DFT results

Heusler InCu<sub>2</sub>Lu (Fm-3m) / DFT-PBEsol / energy of formation -0.32 eV per atom
Ti<sub>6</sub>N (P-31m) / DFT-HSE06 / energy of formation -0.62 eV per atom
Zr<sub>2</sub>N (Pnnm) / DFT (LDA) (remark: doubtful: it includes the strain energy of another functional's geometry) / energy of formation -1.53 eV per atom
Hf4ZnAlN2 (P-6m2) / DFT-PBEsol / energy of formation -1.10 eV per atom
Li<sub>2</sub>SiSeS<sub>2</sub> (Cc) / DFT-HSE06 / energy of formation -1.12 eV per atom
MnZnSn (P4/nmm) / DFT-HSE06 (remark: not the ground state) / energy of formation -0.03 eV per atom
ordered Al<sub>0.25</sub>In<sub>0.5</sub>Ga<sub>0.25</sub>P<sub>0.25</sub>Sb<sub>0.75</sub> (Pm) / DFT-r2SCAN / energy of formation -0.20 eV per atom
InAl3Sb2As2 (Amm2) / SevenNet-0 (machine-learned potential) / energy of formation -0.28 eV per atom
CaTlSbI4Br2 (C2) / DFT-r2SCAN / energy of formation -1.20 eV per atom
ordered ZrTa<sub>2.5</sub>Nb<sub>0.5</sub>O<sub>6</sub> (P1) / AM05 (remark: doubtful: it includes the strain energy of another functional's geometry) / energy of formation -2.71 eV per atom
Pb<sub>2</sub>Na<sub>2</sub>S<sub>3</sub> (C2/m) / r2SCAN+rVV10 / energy of formation -0.94 eV per atom
Ni<sub>3</sub>Sr<sub>2</sub> (P-3m1) / OFR2 / energy of formation -0.08 eV per atom